the aqueous cleavage of the Si-O bond of Si(OH)3-OHf(OH)3 (a cluster model of a silicate of Hf) by H3PO4 (3 further explicit waters, etchant at 1 mol/L, associative path) was studied in ωB97M-V/SMD//B3LYP-D4 (remark: this method missed its lab check; includes the metal's uptake of water; the metal may hold too few waters; forms with a further bridge, which can be much lower, were left out), where its electronic energy of the third intermediate relative to the separated reactants (adduct) equals -111.1 kJ/mol and its electronic energy of the fourth transition state relative to the separated reactants (Si-O breaks) equals -94.8 kJ/mol.
the wet-etch reaction in which aqueous OH⁻ breaks the Ge-Ge bond of germanium modeled as a Ge(OH)2F-GeH3 cluster (plus 3 explicit H2O, etchant conc. 1 M, proceeding associatively) was studied in ωB97M-V/SMD//B3LYP-D4 (remark: this method missed its lab check), where its electronic energy of the third intermediate relative to the separated reactants (with the bond broken and a new group on the center) equals -16.8 kJ/mol, its electronic energy of the fourth transition state relative to the separated reactants (H transfer) equals -4.9 kJ/mol and its electronic energy of the product complex relative to the separated reactants equals -103.3 kJ/mol.
the aqueous cleavage of the Si-O bond of Si-OH at a bridgehead of the cage Si(OSiH2O)3SiH (a cluster model of SiO2) by water (associative route in pure H₂O, 3 explicit waters in addition to the reactants) was studied in ωB97M-V/SMD//B3LYP-D4 (remark: this method missed its lab check), where its electronic energy of the third intermediate relative to the separated reactants (adduct) equals -12.8 kJ/mol, its electronic energy of the fourth transition state relative to the separated reactants (Si-O breaks) equals -7.6 kJ/mol and its electronic energy of the product complex relative to the separated reactants equals -35.6 kJ/mol.
Si–O bond cleavage in SiF3-OZr(OH)3 (zirconium silicate cluster model) by HF with H3O⁺ in aqueous solution (associative reaction path, 1 M etchant as a preformed complex, 3 added explicit waters) was studied in ωB97M-V/SMD//B3LYP-D4 (remark: this method missed its lab check; includes the metal's uptake of water; the metal may hold too few waters; forms with a further bridge, which can be much lower, were left out), where its electronic energy of the third intermediate relative to the separated reactants (adduct) equals -170.4 kJ/mol, its electronic energy of the fourth transition state relative to the separated reactants (Si-O breaks and H transfer) equals -137.2 kJ/mol and its electronic energy of the product complex relative to the separated reactants equals -159.8 kJ/mol.